DFT results

| compound | system | functional | remark | Co 2p3/2 CLS relative to the substrate component [eV] |
|---|---|---|---|---|
| bare (0001)-oriented cobalt surface | surface Co atom (bonded to 9 Co, and to Zn of the adsorbate; level with the adsorbate-free surface's top heavy atom; one of 3 alike) beside reacted ZnMe2 (split into CH3Zn (on Co) and CH3 (on Co)), coverage 1.19 per nm² | RPBE ΔSCF on r2SCAN+rVV10 geometries | its lab check passed, but had no case like this; other products may be lower; about the mean of a spin-split line | -0.12 |